{"compound": "α-cristobalite SiO2(101) at a hydroxyl coverage of 4.9 nm⁻² (one OH per silanol Si)", "system": "reaction O-Zr(MeCp)2(OMe)* + NH3 → O-Zr(MeCp)2(NH2)* + MeOH (co-reactant's ligand exchange; following O-H* + Zr(MeCp)2Me(OMe) → O-Zr(MeCp)2(OMe)* + CH4; the grafted Zr is bonded to one O of the surface), 1.63 nm² cell", "method": "transition-state theory on HSE06-D3(BJ)//r2SCAN+rVV10 with a ωB97M-V cluster correction", "remark": "r2SCAN+rVV10 missed its lab check on barriers; the products lie above the transition state", "base-10 logarithm of the forward reaction rate constant (s⁻¹) from the adsorbed complex at 300 °C": 7.7, "base-10 logarithm of the forward reaction rate constant (s⁻¹) from the adsorbed complex at 400 °C": 8.4}